Computed values

* Bi2Ge2S5 (No. 164), p-type transport: HSE06 + SOC maximum PF/τ at 900 K 57 ×10¹⁰ W/(m K² s)
* beta-GaS (P63/mmc), holes: HSE06 + SOC maximum PF/τ at 900 K 31 ×10¹⁰ W/(m K² s)
* Zn3BeTe4 (I-42m), electrons: HSE06 + SOC (S²σ/τ)_max at T = 300 K subject to abs(S) ≥ 100 μV/K 21 ×10¹⁰ W/(m K² s)
* SrCa2PN (No. 123), p-type transport: HSE06 + SOC (S²σ/τ)_max at T = 300 K subject to abs(S) ≥ 100 μV/K 2.9 ×10¹⁰ W/(m K² s), (S²σ/τ)_max at T = 600 K subject to abs(S) ≥ 100 μV/K 17 ×10¹⁰ W/(m K² s)
* SrSn4Te5 (No. 71), CB electrons: r²SCAN + SOC (remark: The undoped crystal's own electrons and holes change the coefficient by 10 μV/K or more up to 10¹⁸ per cm³ at 600 K and up to 10¹⁹ at 900 K, and the second set's often at heavier doping and lower temperature too. Those values hang on the gap, and on giving electrons and holes the same relaxation time. r2SCAN usually makes a gap too narrow. HSE06 gives these bands a gap of 0.48 eV) maximum PF/τ at 300 K 17 ×10¹⁰ W/(m K² s), maximum PF/τ at 900 K 140 ×10¹⁰ W/(m K² s)
* GeO2 (No. 5), p-type transport: HSE06 + SOC (remark: The holes are so heavy that they may hop rather than move in bands, which the calculation assumes) maximum PF/τ at 900 K 13 ×10¹⁰ W/(m K² s)
* FeRuTe4 (No. 10), CB electrons: HSE06 + SOC maximum PF/τ at 300 K 26 ×10¹⁰ W/(m K² s), maximum PF/τ at 600 K 64 ×10¹⁰ W/(m K² s), maximum PF/τ at 900 K 84 ×10¹⁰ W/(m K² s)
* GaAlO3 (No. 33), p-type transport: r²SCAN + SOC (remark: The holes are so heavy that they may hop rather than move in bands, which the calculation assumes) maximum PF/τ at 600 K 11 ×10¹⁰ W/(m K² s), maximum PF/τ at 900 K 11 ×10¹⁰ W/(m K² s)